Computed values

| Crystal | Space group | Functional | Remark | E<sub>mix</sub> (ref. Ra<sub>2</sub>SrS<sub>3</sub> and Ra<sub>2</sub>SrSe<sub>3</sub>, both Immm) [meV/atom] |
|---|---|---|---|---|
| Ra4Sr2Se5S | C2/m | optB88-vdW | doubtful: it includes the strain energy of another functional's geometry | 3.946 |